We ran SevenNet-0+D3(BJ) (machine-learned potential) on SnZr2SiO8 (space group Cmm2) and found that its formation energy from the elements is -2.73 eV/atom. When the Mn-Fe-Pd-Pt compound MnFe2Pd4Pt5 (space group Pmm2) is calculated with SevenNet-l3i5 (machine-learned potential), the formation energy from the elements is -0.18 eV/atom. We ran PBE+D3(BJ) on AuO2 (space group Fm-3m) (remark: doubtful) and found that its formation energy from the elements is 0.49 eV/atom. When ordered In0.75Ga0.25P0.25Sb0.75 (space group Pmm2) is calculated with revPBE+D3(BJ) (remark: doubtful: it includes the strain energy of another functional's geometry), the formation energy from the elements is 0.00 eV/atom. When ordered TlGaSe1.5Te0.25S0.25 (space group Amm2) is calculated with PET-MAD-S 1.6 (machine-learned potential), the formation energy from the elements is -0.67 eV/atom. When GePbCSn (space group Pmm2) is calculated with r2SCAN (remark: doubtful: it includes the strain energy of another functional's geometry), the formation energy from the elements is 0.79 eV/atom. When the Cu-In compound CuIn (space group Pm-3m) is calculated with PBEsol, the formation energy from the elements is 0.14 eV/atom. When the platinum zinc cobalt oxide Pt2ZnCoO4 (space group P2/m) is calculated with PBEsol, the formation energy from the elements is -0.88 eV/atom. When the tantalum hafnium nitride TaHfN (space group P4/nmm) is calculated with PET-OMAD-S (machine-learned potential), the formation energy from the elements is -0.91 eV/atom. When a 2D slab of tantalum zirconium titanium sulfide TaZrTiS6 is calculated with PBE, the formation energy from the elements is -1.30 eV/atom. We ran LDA on Li2Mg (space group Fd-3m) and found that its formation energy from the elements is -0.01 eV/atom. We ran PBEsol on the strontium hafnium tin oxide Sr2HfSnO6 (space group P4/m) (remark: doubtful: it includes the strain energy of another functional's geometry) and found that its formation energy from the elements is -2.87 eV/atom. We ran revPBE on B2AsSb (space group P3m1) and found that its formation energy from the elements is 0.24 eV/atom. We ran r2SCAN on the vanadium tungsten molybdenum carbide VW2Mo3C6 (space group P3m1) and found that its formation energy from the elements is -0.21 eV/atom. When cubic vacancy-ordered double perovskite Rb2SnI6 is calculated with SevenNet-l3i5+D3(BJ) (machine-learned potential), the formation energy from the elements is -1.19 eV/atom. We ran SevenNet-0 (machine-learned potential) on ordered Mg0.25Zn0.75O (space group P3m1) and found that its formation energy from the elements is -1.77 eV/atom. When Al2B4N5Sb (space group Cm) is calculated with rVV10, the formation energy from the elements is -0.70 eV/atom. When the lithium niobium copper oxide Li4NbCu3O8 (space group C2/m) is calculated with r2SCAN (remark: doubtful: it includes the strain energy of another functional's geometry), the formation energy from the elements is -1.73 eV/atom. We ran r2SCAN on ZrGeO4 (space group I-4m2) and found that its formation energy from the elements is -2.69 eV/atom. We ran PBE on the rubidium lanthanum tin sulfide RbLaSn2S6 (space group P4/mmm) (remark: doubtful: it includes the strain energy of another functional's geometry) and found that its formation energy from the elements is -0.85 eV/atom. When the Li-Sn compound Li13Sn5 (space group P-3m1) is calculated with PBEsol, the formation energy from the elements is -0.44 eV/atom. We ran LAK on HfWCN (space group P3m1) (remark: doubtful: it includes the strain energy of another functional's geometry) and found that its formation energy from the elements is -0.65 eV/atom. We ran PBE on the tantalum titanium silicide TaTi3Si4 (space group Pmmm) (remark: doubtful: it includes the strain energy of another functional's geometry) and found that its formation energy from the elements is -0.44 eV/atom. When the calcium magnesium fluoride CaMgF4 (space group P4/mmm) is calculated with PET-MAD-S 1.6 (machine-learned potential), the formation energy from the elements is -3.94 eV/atom.